Computed values

Formula & System & Method & Remark & Mean polar displacement of Ti along a [Å] & Mean polar displacement of Ti along b [Å] & Mean polar displacement of Ti along c [Å] \\
\hline
perovskite-type BaTiO$_{3}$/BaZrO$_{3}$ superlattice with (001) interfaces & 3/1 layers, relaxed at zero stress, Pmc2₁, referred to pseudocubic axes, a ≤ b & LDA & not checked against measurements & 0.128 & 0.128 & 0.000 \\
perovskite-phase BaTiO$_{3}$ with La occupying 1 of the Ba sites and Sc occupying 1 of the Ti sites in 8 formula units & 1 SQS cell, unstressed, sp. gr. R3m, a$_{pc}$ ≤ b$_{pc}$ ≤ c$_{pc}$ & PBEsol & not checked against measurements; includes local shifts around the defects & 0.094 & 0.094 & 0.094 \\